DFT results

Formula, Symmetry, Functional, V/N [Å³/atom]
Mo2RhAl, P4/mmm, LDA, 14